Calculated properties

According to HSE06-D3(BJ)//r2SCAN+rVV10, the reaction H* + H* → H2(g) (recombinative desorption) at neighbouring atoms of two dimers in one row (Si-H and Si-H) on otherwise clean Si(001)-(2×1) with one Sn substituent in the nearest equivalent top site unbonded to the site (lateral cell area of 2.36 nm²) (remark: not checked against measurements; a bare dimer is flat rather than buckled in some state) has a reaction energy to the separated products of 1.81 eV and a pre-desorption reaction energy (to adsorbed products) of 2.09 eV.
At the RPBE//rev-vdW-DF2 level, the reaction SiH4* + Br* → SiH3* + HBr* on Mo(110) precovered with 3.6 Br per nm² (1.12 nm² cell) (remark: not checked against measurements; an adsorbed state may be short-lived; it may split as it lands) shows a reaction energy for separately adsorbed reactants and products of 1.76 eV.
At the optB88-vdW//rev-vdW-DF2 level, the surface reaction CH2C_ads → CH2_ads + C_ads over Ir(211) (remark: not checked against measurements) shows a reaction energy for separately adsorbed reactants and products of 0.01 eV.
At the optB88-vdW//rev-vdW-DF2 level, H loss from Ta(NH2)I4* to give Ta(NH)I4* and H* on the N-terminated (10-11) facet of epsilon-TaN (remark: this method puts whole depositions too far uphill) shows a reaction energy for separately adsorbed reactants and products of -1.03 eV.
At the RPBE//rev-vdW-DF2 level, the reaction H2* + O* → OH* + H* on Ru(10-11) (remark: not checked against measurements) shows a reaction energy for separately adsorbed reactants and products of -0.14 eV.
At the optB88-vdW//rev-vdW-DF2 level, the reaction SiClOC(CH3)(CHC(CH3)(O))* → SiOC(CH3)(CHC(CH3)(O))* + Cl* on Ru/Si-terminated CsCl-type RuSi(110) (remark: not checked against measurements) shows a reaction energy for separately adsorbed reactants and products of 0.89 eV.
According to r2SCAN+rVV10//rev-vdW-DF2, the reaction CH3CO* → CH3* + CO* on Ni(111) (remark: not checked against measurements) has a reaction energy for separately adsorbed reactants and products of -0.72 eV.
At the r2SCAN+rVV10 level, the reaction Hf(NMe2)4 → Hf(NMe2)3* + NMe2* (Hf(NMe2)4 = tetrakis(dimethylamido)hafnium) at a full inhibitor layer of (dimethylamino)trimethylsilane (bound by SiMe3(NMe2) → SiC5H14N* + ½ H2; 2.0 per nm²), less one molecule per cell, on clean Co(0001) surface (slab cell with a surface area of 1.47 nm²) (remark: not checked against measurements; the inhibitors move aside, over an unknown barrier) shows a reaction energy from the separated reactants to the adsorbed products of -1.91 eV.
According to optB88-vdW//r2SCAN+rVV10, the reaction Hf(NEtMe)4 → C12H31HfN4* + H* (by C-H scission; Hf(NEtMe)4 = tetrakis(ethylmethylamido)hafnium) at a full inhibitor layer of acetylacetone (enol) (bound by Hacac → C5H7O2* + ½ H2; 2.7 per nm²), less one molecule per cell, on bare Cu(111) (1.48 nm² cell) (remark: not checked against measurements; a product has no bond to the surface, and might desorb; the inhibitors move aside, over an unknown barrier) has a reaction energy from the separated reactants to the adsorbed products of -0.38 eV.
At the RPBE//rev-vdW-DF2 level, the reaction Rh(CH3C(O)CHC(CH2)O)(acac)* → Rh(acac)* + CH3C(O)CHC(CH2)O* on Rh(111) (acac: acetylacetonate) (remark: this method puts whole depositions too far uphill) shows a reaction energy for separately adsorbed reactants and products of 0.27 eV.
According to ωB97M-V//r2SCAN+rVV10, the ligand transfer F* + GeCl4 → Cl* + GeFCl3, which hands Cl to a top Al atom (originally bonded to 3 O and 3 F) on fluorinated α-Al2O3(0001), θ(F) = 15.3 nm⁻² (A = 1.37 nm² per surface cell) (remark: not checked against measurements; a surface atom is also pulled from its site) has a final-state energy before desorption, relative to the separated reactants of 2.10 eV.
At the r2SCAN+rVV10//rev-vdW-DF2 level, the elementary step Al(CH3)2Cl* + * → Al(CH3)2* + Cl* on RuAl(100) with Al termination (remark: this method puts whole depositions too far uphill) shows a reaction energy for separately adsorbed reactants and products of 0.68 eV.
At the rev-vdW-DF2//r2SCAN+rVV10 level, the reaction AcOH → OAc* + H* (by O-H scission; AcOH = acetic acid) on amorphous Ta2O5 with 4.7 OH per 100 Å² of surface (slab cell with a surface area of 1.27 nm²) (remark: not checked against measurements; one patch of a glass that a learned potential made; the slab has a lower form) shows a reaction energy from the separated reactants to the adsorbed products of -1.16 eV.
At the RPBE//rev-vdW-DF2 level, the surface dissociation step CH3N(CH2)CH3* + * → CH3N(CH2)CH2* + H* on Al/Rh-terminated RhAl(110) (remark: not checked against measurements) shows a reaction energy for separately adsorbed reactants and products of 0.12 eV.
At the rev-vdW-DF2 level, the elementary step C2H5* → C2H4* + H* on the Ni-terminated (100) surface of δ-Ni2Si (axes b < a < c) (remark: not checked against measurements) shows a reaction energy for separately adsorbed reactants and products of -0.16 eV.
According to HSE06-D3(BJ)//r2SCAN+rVV10, the reaction [C2H3O2]* + WCl5 → Cl* + [C2H3O2]WCl4 at a full inhibitor layer of acetic acid (bound by AcOH + OH* → C2H3O2* + H2O; 3.4 per nm²), less one molecule per cell, on amorphous SiO2 with 4.1 OH per 100 Å² of surface (slab cell with a surface area of 1.45 nm²) (remark: not checked against measurements; one patch of a glass that a learned potential made; the slab has a lower form) has a reaction energy from the separated reactants to the adsorbed products of -0.95 eV and a reaction energy from the separated reactants to the separated products of -0.11 eV.